First-principles data

Compound	Symmetry	Case	Method	Volume [Å³ per atom]
Pd2AuGaSn	#156	-	optB88-vdW	19
Mo3WO12	#8	+1.2% equibiaxial strain in (001)	DFT-PBEsol	14